1. (benzene)(1,3-cyclohexadiene)ruthenium adsorbed on bare Cu2O(111), adsorbed without dissociation, 0.81/nm²: r²SCAN+rVV10 (remark: partly dissociated, with a bond stretched by over 18%) shortest Ru_ads–Cu_surf bond distance 2.59 Å, shortest Ru_ads–O_surf bond distance 2.23 Å, shortest C_ads–Cu_surf bond distance 2.06 Å, largest Δd(Ru-C) on adsorption 1.847 Å, largest C-C bond length change upon adsorption -0.055 Å, largest Δd(C-H) on adsorption 0.021 Å